Computed values

Sb₂As in C2/m
functional: r²SCAN+rVV10
remark: metallic, and in good metals electrons carry most of the heat
bulk over shear modulus: 1.76
longitudinal sound speed: 3.40 km/s
transverse sound speed: 1.93 km/s
mean sound speed: 2.15 km/s
Debye temperature: 215 K
minimum lattice thermal conductivity: 0.46 W/(m K)

Cs₂LiCmAt₆ in Fm-3m
functional: r²SCAN+rVV10
energy of formation: -1.38 eV/atom